{"formula": "WRhB", "sg": "Cmcm", "xc": "r²SCAN", "C44 [GPa]": 196, "C55 [GPa]": 223, "C66 [GPa]": 167}
{"formula": "Cu2F5", "sg": "C2/c", "xc": "r²SCAN", "average Cu Bader charge [e]": 1.63, "average F Bader charge [e]": -0.65}
{"formula": "MgZrP2", "sg": "R-3m", "xc": "r²SCAN", "electric field gradient Vzz at Mg [×10²¹ V/m²]": 0.15, "asymmetry parameter of the electric field gradient at Mg": 0.00, "Mg NQCC (absolute value) [MHz]": 0.706, "highest-frequency Mg NQR line [MHz]": 0.212, "electric field gradient Vzz at Zr [×10²¹ V/m²]": -1.18, "asymmetry parameter of the electric field gradient at Zr": 0.00}
{"formula": "Y5SnSe5", "sg": "C2/m", "xc": "r2SCAN+rVV10", "C11 [GPa]": 116, "C12 [GPa]": 18.4, "C13 [GPa]": 37.4, "C22 [GPa]": 168, "C23 [GPa]": 20.2, "C33 [GPa]": 130}
{"formula": "FrAgH2", "sg": "Fd-3m", "xc": "r²SCAN", "energy above the convex hull [meV per atom]": 11, "mass density [g/cm³]": 6.76, "ΔHf (incl. SOC) [eV/atom]": -0.085}
{"formula": "ScVP", "sg": "Pnma", "xc": "r²SCAN", "V/N [Å³ per atom]": 15.2}
{"formula": "Cu3VO6", "sg": "Cmc21", "xc": "r²SCAN", "m*_DOS (electrons) [m0]": 8.5, "300 K effective density of conduction-band states NC [per cm³]": 6.2e+20, "energy separation to the next conduction band of the same spin [eV]": 0.00, "hole effective mass [m0]": 4.4, "density of states effective mass of holes [m0]": 4.2, "Nv at 300 K [per cm³]": 2.2e+20}
{"formula": "Cs6Dy21S34Cl", "sg": "C2/m", "xc": "r2SCAN+rVV10", "mean Bader atomic volume of cesium [Å³]": 39.6, "mean Bader atomic volume of dysprosium [Å³]": 15.5, "mean Bader atomic volume of sulfur [Å³]": 32.0, "mean Bader atomic volume of chlorine [Å³]": 37.8}